When Cd2GeSiP4 (No. 82) is calculated with r2SCAN+SOC, the energy of formation is -0.23 eV/atom.

When In2GaAlSb4 (No. 6) is calculated with PET-MAD-S 1.6 (machine-learned potential), the energy of formation is -0.22 eV/atom.

We ran r2SCAN+SOC on In2Al3AsSb4 (No. 160) and found that its energy of formation is -0.26 eV/atom.

When ScPd2ZnGa2 (No. 164) is calculated with DFT (PBEsol), the energy of formation is -0.65 eV/atom.

When Ca3AuN (No. 221) is calculated with r2SCAN meta-GGA, the energy of formation is -0.85 eV/atom.

When MgZrIrAl (F-43m) is calculated with DFT-LDA, the energy of formation is -0.68 eV/atom.

When TiSe2Br2 (C2/m) is calculated with r2SCAN+rVV10 (remark: doubtful: it includes the strain energy of another functional's geometry), the energy of formation is -1.15 eV/atom.

When NaBaSrO6I (No. 146) is calculated with MACE-MPA-0 (machine-learned potential), the energy of formation is -1.81 eV/atom.

We ran DFT (PBEsol) on AgIr2Cu (No. 123) and found that its energy of formation is 0.44 eV/atom.

We ran revTPSS on Cu4SiGeSe6 (No. 8) (remark: doubtful: it includes the strain energy of another functional's geometry) and found that its energy of formation is -0.17 eV/atom.

When Au3VSSe3 (No. 160) is calculated with HSE06 hybrid DFT, the energy of formation is -0.32 eV/atom.

When Sr2LaFe3O9 (P-3m1) is calculated with r2SCAN meta-GGA, the energy of formation is -2.46 eV/atom.

We ran DFT-LDA on NbCu3 (P4/mmm) and found that its energy of formation is 0.04 eV/atom.

When Sr4As2HBr (No. 166) is calculated with PET-OMAD-S (machine-learned potential), the energy of formation is -1.23 eV/atom.

When Ba5TeSe4 (No. 71) is calculated with r2SCAN+D3(BJ) (remark: doubtful: it includes the strain energy of another functional's geometry), the energy of formation is -2.34 eV/atom.

We ran MACE-MPA-0 (machine-learned potential) on RbAu2PS4 (No. 23) and found that its energy of formation is -0.46 eV/atom.

We ran r2SCAN meta-GGA on Ta5Nb3Pt2 (Amm2) and found that its energy of formation is -0.24 eV/atom.

In the lab, MnSi (P213) shows a formation enthalpy of -60 kJ/mol. We ran DFT (PBEsol) on MnSi (manganese silicide) (No. 221) and found that its energy of formation is -0.47 eV/atom.

When Sc3InO (No. 47) is calculated with DFT (PBEsol), the energy of formation is -1.50 eV/atom.

We ran optB86b-vdW on InGaAt6 (C2) (remark: doubtful: it includes the strain energy of another functional's geometry) and found that its energy of formation is -0.47 eV/atom.

We ran DFT (PBEsol) on Cs4ZnAs2 (No. 166) and found that its energy of formation is -0.44 eV/atom.

We ran DFT-LDA on In2GaAlP4 (Amm2) and found that its energy of formation is -0.36 eV/atom.

When Ga6As5N (No. 157) is calculated with r2SCAN meta-GGA, the energy of formation is -0.39 eV/atom.

We ran DFT (PBEsol) on BeZn2O3 (Imm2) and found that its energy of formation is -1.87 eV/atom.

We ran HSE06 hybrid DFT on BaCu2SiTe3Se (No. 8) and found that its energy of formation is -0.68 eV/atom.

When SrTiO3 (cubic, Pm-3m) is measured, the formation enthalpy is -1684 kJ/mol. We ran DFT (PBEsol) on SrTiO3 (strontium titanium trioxide) (No. 161) and found that its energy of formation is -3.26 eV/atom.

When ScMnFe3Co (No. 160) is calculated with DFT-LDA (remark: doubtful: it includes the strain energy of another functional's geometry), the energy of formation is 0.03 eV/atom.

We ran r2SCAN+rVV10 on Lu2MoO6 (No. 121) and found that its energy of formation is -3.15 eV/atom.

When Ta2Nb2V2AsP5 (No. 8) is calculated with AM05 (remark: doubtful: it includes the strain energy of another functional's geometry), the energy of formation is -0.92 eV/atom.

We ran r2SCAN+D3(BJ) on Li2BiSbO4 (P2/m) and found that its energy of formation is -1.34 eV/atom.

We ran PET-OMat-S (machine-learned potential) on NaLi2Lu3S6 (No. 12) and found that its energy of formation is -1.86 eV/atom.

When Hf2Pt2GeSn (R3m) is calculated with PET-MAD-S 1.6 (machine-learned potential), the energy of formation is -1.05 eV/atom.